Simulation summary

tetragonal Ti<sub>2</sub>WAl<sub>9</sub> (P4/mmm), neutral aluminum vacancy (site 1 of 4), 24-atom supercell; GGA-PBEsol; density of states within about 0.4 eV of the Fermi level: 0.562 states/eV per atom